Simulation summary

Zr<sub>2</sub>MoB<sub>6</sub>(10-10) surface (P6/mmm) (4.6 Å film) was studied in SG4 (remark: doubtful: it includes the strain energy of another functional's geometry), where its surface energy equals 3.2 J m-2.

Within optB88-vdW, the (110) surface of PtGe2 (Fm-3m) (10.6 Å film) is found to have a surface energy of 0.8 J m-2.